AuCoSe2 (P63/mmc)
functional: PET-MAD-S 1.6 (machine-learned potential)
c44: 16.15 GPa
polycrystalline Poisson's ratio ν (Hill average): 0.340
speed of sound (longitudinal, polycrystalline): 3.894 km s⁻¹
transverse sound velocity vt of the polycrystalline aggregate: 1.919 km s⁻¹
elastic Debye temperature θD: 238.9 K